Computed values

Task: estimate the HSE12s result for the Va_Te^× defect (site 1 of 2) in Ge2PSc6Te3 (C2/m) (36-atom simulation cell).
Answer: density of electronic states g(E) within roughly 0.4 eV on either side of the Fermi level 0.276 states/eV per atom

Task: estimate the PBEsol result for the Cu_Ni defect in Mg3Ni4P4 (C2/m) (1 in every 12 substituted).
Answer: density of electronic states g(E) within roughly 0.4 eV on either side of the Fermi level 0.405 states/eV per atom

Task: estimate the HSE06 result for the Va_Zn^× defect in OTi2Zn (P21/m) (32-atom simulation cell).
Answer: density of electronic states g(E) within roughly 0.4 eV on either side of the Fermi level 0.505 states/eV per atom

Task: estimate the PBEsol result for the Cd_Pd defect (next to 2 Fe, 2 Mn, 6 Ni and 2 Pd) in FeMnNi4Pd2 (Pmm2) (1 in every 8 substituted).
Answer: density of electronic states g(E) within roughly 0.4 eV on either side of the Fermi level 0.864 states/eV per atom, degree of spin polarisation around EF -26.20 %, net μ_spin per cell 37.43 μ_B and maximum site-projected spin moment 3.379 μ_B

Q: What does r2SCAN give for Al7AuSr2 (P4mm)?
A: The density of electronic states g(E) within roughly 0.4 eV on either side of the Fermi level is 0.281 states/eV per atom.

Task: estimate the r²SCAN+rVV10 result for the W_Co defect (12-fold site) in Al5Co2 (P63/mmc) (1 in every 8 substituted).
Answer: density of electronic states g(E) within roughly 0.4 eV on either side of the Fermi level 0.358 states/eV per atom

Task: estimate the r2SCAN result for the Zr_Ta defect (3-fold site) in AlC2Ta3 MAX phase (1 in every 24 substituted).
Answer: density of electronic states g(E) within roughly 0.4 eV on either side of the Fermi level 0.225 states/eV per atom

Q: What does MS1 give for the Se_As defect (site 1 of 2) in As2HfMg (R3m) (1 in every 32 substituted)?
A: The density of electronic states g(E) within roughly 0.4 eV on either side of the Fermi level is 0.235 states/eV per atom.

Task: estimate the LDA result for Ga5Rh6Sc (Cmmm).
Answer: density of electronic states g(E) within roughly 0.4 eV on either side of the Fermi level 0.379 states/eV per atom

Q: What does vdW-DF3-opt1 give for Sr4Zn (I4/mmm)?
A: The density of electronic states g(E) within roughly 0.4 eV on either side of the Fermi level is 1.116 states/eV per atom.

Q: What does PBEsol give for NNbVZr (P4mm)?
A: The density of electronic states g(E) within roughly 0.4 eV on either side of the Fermi level is 0.817 states/eV per atom.

Q: What does WC give for Ca3LaO12Ti4 (Pm)?
A: The density of electronic states g(E) within roughly 0.4 eV on either side of the Fermi level is 0.206 states/eV per atom.

Task: estimate the LDA result for the Li_i^× defect in C5GeSi6 (P-4m2) (48-atom simulation cell).
Answer: density of electronic states g(E) within roughly 0.4 eV on either side of the Fermi level 0.101 states/eV per atom

Q: What does r2SCAN give for ordered SrCuGe0.5Si0.5 (P4mm)?
A: The density of electronic states g(E) within roughly 0.4 eV on either side of the Fermi level is 0.456 states/eV per atom.

Q: What does r2SCAN give for the Va_Zr^× defect (3-fold site) in N2OZr8 (C2/m) (33-atom simulation cell)?
A: The density of electronic states g(E) within roughly 0.4 eV on either side of the Fermi level is 0.653 states/eV per atom.

Q: What does r2SCAN give for Zr substituting for La (next to 1 Ag and 2 Rh) in La8Rh5Ag (I-4) (1 in 16)?
A: The density of electronic states g(E) within roughly 0.4 eV on either side of the Fermi level is 0.684 states/eV per atom.

Q: What does MGGAC give for a neutral V-on-Mo antisite in VMoMn4 (F-43m) (24-atom cell)?
A: The density of electronic states g(E) within roughly 0.4 eV on either side of the Fermi level is 1.321 states/eV per atom.

Task: estimate the HSE06 result for ordered Nb3Al0.5Ga0.5 (Pm-3).
Answer: density of electronic states g(E) within roughly 0.4 eV on either side of the Fermi level 0.948 states/eV per atom and formation energy referenced to the Pm-3n phases of Nb3Al and Nb3Ga -6.668 meV per atom

Q: What does r2SCAN give for the Au_Ni defect (site 1 of 2) in Co7Ni2Pd (P3m1) (25% Au doping)?
A: The density of electronic states g(E) within roughly 0.4 eV on either side of the Fermi level is 0.758 states/eV per atom, the degree of spin polarisation around EF is -64.09 %, the net μ_spin per cell is 28.38 μ_B and the maximum site-projected spin moment is 1.999 μ_B.

Task: estimate the r2SCAN result for the Zr_Ce defect in CeCoGe3 (I4mm) (1 in every 5 substituted).
Answer: density of electronic states g(E) within roughly 0.4 eV on either side of the Fermi level 1.577 states/eV per atom

Q: What does HSE06 give for Pt3Cu2 (C2/m) (remark: doubtful: the k-mesh, or the interpolation on it, may be too coarse)?
A: The density of electronic states g(E) within roughly 0.4 eV on either side of the Fermi level is 0.562 states/eV per atom.

Task: estimate the HSE06 result for Ni substituting for Ir in NbIr (P4/mmm) (1 in 16).
Answer: density of electronic states g(E) within roughly 0.4 eV on either side of the Fermi level 0.617 states/eV per atom

Q: What does r²SCAN+SOC give for C2HfTa3 (P63/mmc)?
A: The density of electronic states g(E) within roughly 0.4 eV on either side of the Fermi level is 0.553 states/eV per atom.

Task: estimate the r2SCAN result for the Va_La^× defect (next to 2 Al, 6 Ga and 4 La) in AlGa3La3 (P-1) (28-atom simulation cell).
Answer: density of electronic states g(E) within roughly 0.4 eV on either side of the Fermi level 0.608 states/eV per atom

Task: estimate the PBEsol result for a neutral B interstitial in Pt2Ni6Ge3Si5 (Pm) (32-atom cell).
Answer: density of electronic states g(E) within roughly 0.4 eV on either side of the Fermi level 0.325 states/eV per atom

Q: What does r²SCAN+SOC give for the W_Nb defect in CuHfNbSi2 (C2/m) (1 in every 6 substituted)?
A: The density of electronic states g(E) within roughly 0.4 eV on either side of the Fermi level is 0.275 states/eV per atom.

Task: estimate the PBEsol result for a neutral W vacancy (site 1 of 2) in W2Ru3Ir3 (Pm) (32-atom cell).
Answer: density of electronic states g(E) within roughly 0.4 eV on either side of the Fermi level 0.779 states/eV per atom

Task: estimate the HSE06+D3(BJ) result for the I_Se defect (site 3 of 3) in Mo3NbS2Se6 (P-6m2) (1 in every 18 substituted).
Answer: density of electronic states g(E) within roughly 0.4 eV on either side of the Fermi level 0.251 states/eV per atom

Task: estimate the v2-sregTM result for the Au_Fe defect in cubic FeO4V2 (1 in every 4 substituted).
Answer: density of electronic states g(E) within roughly 0.4 eV on either side of the Fermi level 0.570 states/eV per atom, degree of spin polarisation around EF 97.93 %, net μ_spin per cell 3 μ_B and maximum site-projected spin moment 3.552 μ_B

Task: estimate the HSE12 result for the Li_Ti defect in C54 Si2Ti (Fddd) (12.5% Li doping).
Answer: density of electronic states g(E) within roughly 0.4 eV on either side of the Fermi level 0.270 states/eV per atom

Q: What does r2SCAN give for TaWS2Se2 (R3m) (remark: doubtful: the average over energy may be far from the value at the Fermi level itself, and can even change the other way)?
A: The density of electronic states g(E) within roughly 0.4 eV on either side of the Fermi level is 0.348 states/eV per atom.

Q: What does HSE06+D3(BJ) give for S2Ta (R-3m)?
A: The density of electronic states g(E) within roughly 0.4 eV on either side of the Fermi level is 0.367 states/eV per atom.